Calculated properties

crystal	case	method	remark	result
elementary step *HfHNCl → *HfHCl + *N on the Hf/N-terminated (100) facet of HfN	-	rev-vdW-DF2	this method missed its lab check	activation barrier from the adsorbed reactant 3.10 eV
H at the Σ3 (111) symmetric tilt boundary about [1$\bar{1}$0] in bcc W	interstitial, 5.75 solute atoms per nm²	LAK + Landauer transport	the same calculation in r2SCAN missed its lab check on pure metals' clean boundaries; may not be converged	specific resistance added to the clean boundary's 0.1 fΩ m²; specific resistance 1.77 fΩ m²; mean electron reflection probability 56.7 %; Landauer conductance per area 0.3196 ×10¹⁵ S/m²
Langmuir–Hinshelwood step Al(CH$_{3}$)$_{2}$* + CoCl$_{2}$* → Al(CH$_{3}$)$_{2}$Cl* + CoCl* on Co(0001)	-	rev-vdW-DF2	this method missed its lab check; the path may rise further; only an estimate, as no saddle converged; a reactant or product has no intact minimum; further bonds break past the saddle	activation barrier from the separately adsorbed reactants 0.26 eV
the aqueous cleavage of the Si-Si bond of SiF3-SiH2BH3⁻ (a cluster model of boron-doped silicon) by HF	3 further explicit waters, etchant at 1 mol/L	ωB97M-V/SMD//B3LYP-D4	this method missed its lab check	Gibbs energy of the reactant complex relative to the separated reactants (25 °C) 28.3 kJ/mol; Gibbs energy of the product complex relative to the separated reactants (25 °C) -95.8 kJ/mol
Ge(110) with one F on each top Ge atom	etch step (*Ge)(*GeF)GeF2 + F(g) → (*GeF)GeF3 + *Ge• (F• breaking the Ge-Ge back bond; once the site has reacted with 1 F2), 1.36 nm² cell	HSE06-D3(BJ)//r2SCAN+rVV10 with a ωB97M-V cluster correction	not checked against measurements	reaction energy (from the separated reactants to the product) -3.46 eV
single Zr adatom on bare CoSi2(111), ending in a Si-Co-Si trilayer	-	r2SCAN+rVV10	this method missed its lab check on barriers	hopping diffusion barrier in the easiest direction 1.655 eV
non-crystalline In-Zn oxide of metal composition In:Zn = 1:1	Zn atom (bonded to 3 O; to 4 O without the defect; 1.67 Å from the defect) at an O vacancy (charge 0; the missing O was bonded to 1 In and 2 Zn; nearest metals Zn at 1.4 Å, Zn at 1.7 Å, In at 1.9 Å, Zn at 3.4 Å and Zn at 3.5 Å)	r2SCAN	such values missed their lab check; a learned potential made the glass	quadrupole coupling C_Q of ⁶⁷Zn -6.2 MHz; field-gradient asymmetry η 0.53
GaN(0001) with three F for every four top Ga atoms	reaction Ga* + F* + CH3OH(g) → Ga(OCH3)* + HF(g) at a top Ga atom (originally bonded to 3 N and 3 F), 1.40 nm² cell	r2SCAN+rVV10	not checked against measurements; the polar slab has an unscreened field	reaction energy of the ligand's uptake -0.24 eV